First-principles data

| compound | space group | theory | result |
|---|---|---|---|
| Ni7Ga | #225 | DFT-r2SCAN | mean Bader basin volume (Ni) 10.8 Å³; mean Bader basin volume (Ga) 10.7 Å³ |
| C7H6N2O3S2 | C2/c | r2SCAN+rVV10 | mean Bader basin volume (C) 9.1 Å³; mean Bader basin volume (H) 4.3 Å³; mean Bader basin volume (O) 17.9 Å³; mean Bader basin volume (N) 14.8 Å³; mean Bader basin volume (S) 14.5 Å³ |
| Hf8C3N3S2 | P-3m1 | DFT-r2SCAN | mean Bader basin volume (Hf) 11.8 Å³; mean Bader basin volume (C) 13.8 Å³; mean Bader basin volume (N) 12.4 Å³; mean Bader basin volume (S) 19.9 Å³ |
| La2PdCu2 | #12 | DFT-r2SCAN | mean Bader basin volume (La) 24.2 Å³; mean Bader basin volume (Pd) 24.3 Å³; mean Bader basin volume (Cu) 21.6 Å³ |
| NaScNb(PO4)3 | R3c | DFT-r2SCAN | mean Bader basin volume (Na) 9.7 Å³; mean Bader basin volume (Sc) 8.0 Å³; mean Bader basin volume (Nb) 9.1 Å³; mean Bader basin volume (P) 2.8 Å³; mean Bader basin volume (O) 16.9 Å³ |
| Sc5NiGa2 | #55 | DFT-r2SCAN | mean Bader basin volume (Sc) 13.0 Å³; mean Bader basin volume (Ni) 29.7 Å³; mean Bader basin volume (Ga) 31.3 Å³ |
| ordered SrNi2Ge0.5Si0.5 | #164 | DFT-r2SCAN | mean Bader basin volume (Sr) 20.1 Å³; mean Bader basin volume (Ni) 16.9 Å³; mean Bader basin volume (Ge) 21.2 Å³; mean Bader basin volume (Si) 20.2 Å³ |
| Zn4MnTe5 | Cm | r2SCAN+rVV10 | mean Bader basin volume (Zn) 16.9 Å³; mean Bader basin volume (Mn) 17.0 Å³; mean Bader basin volume (Te) 40.4 Å³ |
| FeRuBr6 | #8 | r2SCAN+U+rVV10 | mean Bader basin volume (Fe) 10.4 Å³; mean Bader basin volume (Ru) 14.0 Å³; mean Bader basin volume (Br) 32.6 Å³ |
| YScCu2Sn2 | P3m1 | DFT-r2SCAN | mean Bader basin volume (Y) 16.0 Å³; mean Bader basin volume (Sc) 12.2 Å³; mean Bader basin volume (Cu) 18.3 Å³; mean Bader basin volume (Sn) 28.5 Å³ |
| C6H4Cl2N2NiS | Pmma | r2SCAN+rVV10 | mean Bader basin volume (Ni) 9.7 Å³; mean Bader basin volume (C) 10.3 Å³; mean Bader basin volume (N) 12.2 Å³; mean Bader basin volume (H) 6.0 Å³; mean Bader basin volume (S) 17.7 Å³; mean Bader basin volume (Cl) 26.7 Å³ |
| Zr7P4 | C2/m | DFT-r2SCAN | mean Bader basin volume (Zr) 16.4 Å³; mean Bader basin volume (P) 22.8 Å³ |
| Pb3O2(TeO3) | Cmc21 | r2SCAN+rVV10 | mean Bader basin volume (Pb) 25.4 Å³; mean Bader basin volume (Te) 19.9 Å³; mean Bader basin volume (O) 14.6 Å³ |
| Pd4Al3Ge | #146 | DFT-r2SCAN | mean Bader basin volume (Pd) 20.4 Å³; mean Bader basin volume (Al) 6.8 Å³; mean Bader basin volume (Ge) 14.5 Å³ |
| Sr4BiNTe | #63 | r2SCAN+rVV10 | mean Bader basin volume (Sr) 20.7 Å³; mean Bader basin volume (Bi) 61.4 Å³; mean Bader basin volume (N) 20.4 Å³; mean Bader basin volume (Te) 55.5 Å³ |
| Sr2ZnBiSb | #36 | r2SCAN+rVV10 | mean Bader basin volume (Sr) 21.3 Å³; mean Bader basin volume (Zn) 20.1 Å³; mean Bader basin volume (Bi) 53.3 Å³; mean Bader basin volume (Sb) 45.6 Å³ |
| La2SiCl2 | #164 | r2SCAN+rVV10 | mean Bader basin volume (La) 23.3 Å³; mean Bader basin volume (Si) 37.4 Å³; mean Bader basin volume (Cl) 29.9 Å³ |
| NbMn3Rh4 | #123 | DFT-r2SCAN | mean Bader basin volume (Nb) 12.4 Å³; mean Bader basin volume (Mn) 10.8 Å³; mean Bader basin volume (Rh) 18.0 Å³ |
| ScTiSb | #139 | DFT-r2SCAN | mean Bader basin volume (Sc) 12.8 Å³; mean Bader basin volume (Ti) 15.5 Å³; mean Bader basin volume (Sb) 35.4 Å³ |
| IrSe2 | #62 | DFT-r2SCAN | mean Bader basin volume (Ir) 17.5 Å³; mean Bader basin volume (Se) 21.0 Å³ |
| Fe9ZnSi2 | #139 | DFT-r2SCAN | mean Bader basin volume (Fe) 11.2 Å³; mean Bader basin volume (Zn) 12.0 Å³; mean Bader basin volume (Si) 12.9 Å³ |
| C6H16Cl2N4O10 | #14 | r2SCAN+rVV10 | mean Bader basin volume (C) 6.7 Å³; mean Bader basin volume (H) 4.2 Å³; mean Bader basin volume (O) 16.2 Å³; mean Bader basin volume (N) 12.6 Å³; mean Bader basin volume (Cl) 5.4 Å³ |
| Y3PdGa3Ge2 | #189 | DFT-r2SCAN | mean Bader basin volume (Y) 15.9 Å³; mean Bader basin volume (Pd) 21.8 Å³; mean Bader basin volume (Ga) 18.9 Å³; mean Bader basin volume (Ge) 26.2 Å³ |
| Li2PaCl6 | #136 | DFT-r2SCAN | mean Bader basin volume (Li) 3.8 Å³; mean Bader basin volume (Pa) 19.7 Å³; mean Bader basin volume (Cl) 32.7 Å³ |
| CuTe2Br | #14 | r2SCAN+rVV10 | mean Bader basin volume (Cu) 15.5 Å³; mean Bader basin volume (Te) 33.9 Å³; mean Bader basin volume (Br) 32.0 Å³ |
| Ni3CuGe | #63 | DFT-r2SCAN | mean Bader basin volume (Ni) 10.9 Å³; mean Bader basin volume (Cu) 10.4 Å³; mean Bader basin volume (Ge) 12.8 Å³ |
| Zr4Ni3Rh | Pmm2 | DFT-r2SCAN | mean Bader basin volume (Zr) 14.5 Å³; mean Bader basin volume (Ni) 18.6 Å³; mean Bader basin volume (Rh) 22.3 Å³ |
| CrMnRhZn | #216 | DFT-r2SCAN | mean Bader basin volume (Cr) 12.1 Å³; mean Bader basin volume (Mn) 11.9 Å³; mean Bader basin volume (Rh) 18.9 Å³; mean Bader basin volume (Zn) 12.6 Å³ |
| SrPd5Ag7 | #44 | DFT-r2SCAN | mean Bader basin volume (Sr) 18.3 Å³; mean Bader basin volume (Pd) 17.9 Å³; mean Bader basin volume (Ag) 18.2 Å³ |
| Y2NiCu3Ga4 | #115 | DFT-r2SCAN | mean Bader basin volume (Y) 15.7 Å³; mean Bader basin volume (Ni) 15.9 Å³; mean Bader basin volume (Cu) 16.5 Å³; mean Bader basin volume (Ga) 17.3 Å³ |
| BaZnGa | P-6m2 | DFT-r2SCAN | mean Bader basin volume (Ba) 30.5 Å³; mean Bader basin volume (Zn) 25.5 Å³; mean Bader basin volume (Ga) 29.9 Å³ |
| ZnHfTeO6 | #163 | DFT-r2SCAN | mean Bader basin volume (Zn) 9.7 Å³; mean Bader basin volume (Hf) 10.0 Å³; mean Bader basin volume (Te) 8.4 Å³; mean Bader basin volume (O) 13.1 Å³ |